- LaYAu$_{4}$ in P4/mmm, (101)-oriented surface, film 10.4 angstroms in thickness: DFT-r2SCAN vacuum work function 4.27 eV
- MoVS$_{4}$ in C2/m, freestanding sheet, 2 ML: rev-vdW-DF2 vacuum work function 6.20 eV
- AuCu$_{2}$In$_{4}$, (100) surface slab, ~11 Å thick, indexed on the ordered crystal's axes: vdW-DF2 vacuum work function 4.49 eV
- CoAuAgSn$_{2}$ in P3m1, (11$\bar{2}$0)-oriented surface, film 4.3 angstroms in thickness: DFT (LDA) (remark: doubtful: the cells may differ in a second way, such as a distortion that only some of them made, so their differences needn't come from the stated change) vacuum work function 4.35 eV
- AuPb$_{3}$ in I$\bar{4}$2m, (101)-oriented surface, film 8.0 angstroms in thickness: DFT-r2SCAN vacuum work function 3.75 eV
- IrCo, (010) surface slab, ~8 Å slab cut parallel to the {0001} planes of the hexagonal parent structure: DFT-HSE06 (remark: doubtful) vacuum work function 5.14 eV
- Y$_{3}$RuAl$_{3}$Sn$_{2}$ in P$\bar{6}$2m, (10$\bar{1}$0)-oriented surface, film 6.2 angstroms in thickness: DFT-HSE06 vacuum work function 3.74 eV
- Au$_{2}$Ag in I4/mmm, (001)-oriented surface, film 6.1 angstroms in thickness: DFT-PBEsol vacuum work function 5.08 eV